crystal & symmetry & method & result \\
\hline
ScCuSi & P6_3mc & DFT-r2SCAN & absorptive part of the interband relative permittivity at 3 eV 12; absorptive part of the interband relative permittivity at 5 eV 10 \\
Ni2Pt & Cmcm & DFT-r2SCAN & absorptive part of the interband relative permittivity at 3 eV 11; absorptive part of the interband relative permittivity at 5 eV 5.7 \\
La6P5F & C2/m & r2SCAN+rVV10 & absorptive part of the interband relative permittivity at 3 eV 5.9; absorptive part of the interband relative permittivity at 5 eV 6.3 \\
SrLa4Au5 & P4/mmm & DFT-r2SCAN & absorptive part of the interband relative permittivity at 3 eV 3.6; absorptive part of the interband relative permittivity at 5 eV 8.2 \\
La4Ni3Al16 & P4/mmm & DFT-r2SCAN & absorptive part of the interband relative permittivity at 0.5 eV 51; absorptive part of the interband relative permittivity at 0.75 eV 49; absorptive part of the interband relative permittivity at 1 eV 33; absorptive part of the interband relative permittivity at 1.25 eV 31; absorptive part of the interband relative permittivity at 1.5 eV 32; absorptive part of the interband relative permittivity at 2 eV 29 \\
Sc2IrCu & P4/mmm & DFT-r2SCAN & absorptive part of the interband relative permittivity at 3 eV 7.5; absorptive part of the interband relative permittivity at 5 eV 14 \\
Ca8Rh3Pd2 & Cmmm & DFT-r2SCAN & absorptive part of the interband relative permittivity at 3 eV 6.5; absorptive part of the interband relative permittivity at 5 eV 4.3 \\
Cu7Ag & Pmmm & DFT-r2SCAN & absorptive part of the interband relative permittivity at 3 eV 6.6; absorptive part of the interband relative permittivity at 5 eV 6.4 \\
Y3Zn & Immm & DFT-r2SCAN & absorptive part of the interband relative permittivity at 0.5 eV 59; absorptive part of the interband relative permittivity at 0.75 eV 47; absorptive part of the interband relative permittivity at 1 eV 32; absorptive part of the interband relative permittivity at 1.25 eV 19; absorptive part of the interband relative permittivity at 1.5 eV 16; absorptive part of the interband relative permittivity at 2 eV 16 \\
Sr2YPd4Sn3 & P-4m2 & DFT-r2SCAN & absorptive part of the interband relative permittivity at 3 eV 7.7; absorptive part of the interband relative permittivity at 5 eV 5.4 \\
La3AgZn2 & P4/mmm & DFT-r2SCAN & absorptive part of the interband relative permittivity at 3 eV 8.0; absorptive part of the interband relative permittivity at 5 eV 6.6 \\
PaFeSi & Cmcm & DFT-r2SCAN & absorptive part of the interband relative permittivity at 3 eV 20; absorptive part of the interband relative permittivity at 5 eV 10 \\
LaY2In6 & P6/mmm & DFT-r2SCAN & absorptive part of the interband relative permittivity at 0.5 eV 39; absorptive part of the interband relative permittivity at 0.75 eV 41; absorptive part of the interband relative permittivity at 1 eV 33; absorptive part of the interband relative permittivity at 1.25 eV 32; absorptive part of the interband relative permittivity at 1.5 eV 30; absorptive part of the interband relative permittivity at 2 eV 25 \\
Y2RuCuC & P4/mmm & DFT-r2SCAN & absorptive part of the interband relative permittivity at 0.5 eV 34; absorptive part of the interband relative permittivity at 0.75 eV 25; absorptive part of the interband relative permittivity at 1 eV 19; absorptive part of the interband relative permittivity at 1.25 eV 19; absorptive part of the interband relative permittivity at 1.5 eV 17; absorptive part of the interband relative permittivity at 2 eV 13 \\
Mg2Pd2Zn15 & R-3m & DFT-r2SCAN & absorptive part of the interband relative permittivity at 3 eV 12; absorptive part of the interband relative permittivity at 5 eV 3.9 \\
AuRhSnS3 & Cmcm & DFT-r2SCAN & absorptive part of the interband relative permittivity at 3 eV 11; absorptive part of the interband relative permittivity at 5 eV 7.3 \\
Ti6Bi2As & P-62m & DFT-r2SCAN & absorptive part of the interband relative permittivity at 3 eV 14; absorptive part of the interband relative permittivity at 5 eV 11 \\
TiSnAs & P4/nmm & DFT-r2SCAN & absorptive part of the interband relative permittivity at 0.5 eV 44; absorptive part of the interband relative permittivity at 0.75 eV 27; absorptive part of the interband relative permittivity at 1 eV 19; absorptive part of the interband relative permittivity at 1.25 eV 21; absorptive part of the interband relative permittivity at 1.5 eV 21; absorptive part of the interband relative permittivity at 2 eV 16 \\
Mg4TiPt5 & P4/mmm & DFT-r2SCAN & absorptive part of the interband relative permittivity at 3 eV 12; absorptive part of the interband relative permittivity at 5 eV 7.2 \\
Ta2V3Cr & R-3m & DFT-r2SCAN & absorptive part of the interband relative permittivity at 3 eV 18; absorptive part of the interband relative permittivity at 5 eV 14 \\
Zr5Sn & P-62m & DFT-r2SCAN & absorptive part of the interband relative permittivity at 0.5 eV 48; absorptive part of the interband relative permittivity at 0.75 eV 50; absorptive part of the interband relative permittivity at 1 eV 48; absorptive part of the interband relative permittivity at 1.25 eV 40; absorptive part of the interband relative permittivity at 1.5 eV 31; absorptive part of the interband relative permittivity at 2 eV 28 \\
ordered ScSb0.8As0.2 & I4/mmm & DFT-r2SCAN & absorptive part of the interband relative permittivity at 0.5 eV 6.9; absorptive part of the interband relative permittivity at 0.75 eV 4.1; absorptive part of the interband relative permittivity at 1 eV 13; absorptive part of the interband relative permittivity at 1.25 eV 17; absorptive part of the interband relative permittivity at 1.5 eV 17; absorptive part of the interband relative permittivity at 2 eV 16 \\
SrPdZnGa & R3m & DFT-r2SCAN & absorptive part of the interband relative permittivity at 3 eV 3.5; absorptive part of the interband relative permittivity at 5 eV 4.7 \\
MnRhCuSn & F-43m & DFT-r2SCAN & absorptive part of the interband relative permittivity at 0.5 eV 30; absorptive part of the interband relative permittivity at 0.75 eV 15; absorptive part of the interband relative permittivity at 1 eV 6.0; absorptive part of the interband relative permittivity at 1.25 eV 5.4; absorptive part of the interband relative permittivity at 1.5 eV 8.9; absorptive part of the interband relative permittivity at 2 eV 14 \\